DFT results

BEEF-vdW gives LaRuC2 (space group Amm2) a DOS near EF (about ±0.2 eV) of 0.431 states/eV per atom, a mean magnitude of the group velocity on the Fermi surface of 3.654 10⁵ m/s, an orientationally averaged unscreened plasma frequency of 3.492 eV and a directionally averaged resistivity–mean free path product of 17.34 10⁻¹⁶ Ω m².